Simulation summary

MACE-MPA-0 (machine-learned potential) gives sulfur replacing carbon in scandium tantalum carbide (ScTaC2) (space group R-3m, No. 166) (sublattice concentration 1/14) a substitutional energy of -0.98 eV.
DFT (PBEsol) gives bismuth replacing tellurium in vacancy-ordered double perovskite Cl6Cs2Te (space group Fm-3m, No. 225) (sublattice concentration 1/4) a substitutional energy of -0.31 eV.
DFT-LDA gives Se substituting for N (site 7 of 8) in GeSi5N8 (space group Pm) (1 in 16) (remark: doubtful: it includes the strain energy of another functional's geometry) a substitutional energy of 6.28 eV.
DFT (PBEsol) gives Er substituting for Ti in TiSi2O6 (space group C2) (1 in 4) a substitutional energy of 2.20 eV.
DFT (PBEsol) gives manganese replacing iron (13-fold site) in iron carbide (Fe3C) (space group Pnma, No. 62) (sublattice concentration 1/24) a substitutional energy of -0.06 eV.
DFT (PBE) gives Cl substituting for O in Si2N2O (space group Cmc21) (1 in 6) a substitutional energy of 6.45 eV.
MACE-MPA-0 (machine-learned potential) predicts that oxygen replacing nitrogen in tantalum niobium nitride (TaNbN2) (space group P-6, No. 174) (sublattice concentration 1/18) has a substitutional energy of -1.16 eV.
DFT (PBE) predicts that Cl substituting for B in AlB2-type ZrB2 (space group P6/mmm) (1 in 16) has a substitutional energy of 7.21 eV.
DFT (PBE) gives silver replacing magnesium (site 2 of 2) in intermetallic Mg6AlSn (space group P-6m2, No. 187) (sublattice concentration 1/18) a substitutional energy of -0.17 eV.
SevenNet-0+D3(BJ) (machine-learned potential) gives nitrogen replacing oxygen (4-fold site) in sodium lithium niobium oxide (NaLiNb2O6) (space group R3, No. 146) (sublattice concentration 1/24) a substitutional energy of 4.94 eV.
DFT (PBEsol) gives lead replacing indium in scandium indium nitride (Sc3InN4) (space group P4/mmm, No. 123) (sublattice concentration 1/4) a substitutional energy of 2.24 eV.
DFT (PBE) gives oxygen replacing nitrogen (next to 6 Sc) in scandium aluminum nitride (Sc5AlN6) (space group C2/m, No. 12) (sublattice concentration 1/12) a substitutional energy of -2.92 eV.
r2SCAN meta-GGA predicts that lead replacing thallium (site 2 of 3) in BiSb5Tl6 (space group P-4m2, No. 115) (sublattice concentration 1/12) (remark: doubtful: it includes the strain energy of another functional's geometry) has a substitutional energy of 0.11 eV.
DFT-LDA predicts that Bi substituting for Mo in a sheet of MoS2 (1 in 12) (remark: doubtful: it includes the strain energy of another functional's geometry) has a substitutional energy of 6.25 eV.
DFT (PBE) predicts that platinum replacing copper (4-fold site) in copper tin arsenide (Cu4SnAs10) (space group R3m, No. 160) (sublattice concentration 1/8) (remark: doubtful) has a substitutional energy of -0.04 eV.
optB88-vdW gives silicon replacing tin in strontium aluminum tin hydride (SrAlSnH) (space group P3m1, No. 156) (sublattice concentration 1/9) (remark: doubtful: it includes the strain energy of another functional's geometry) a substitutional energy of 0.11 eV.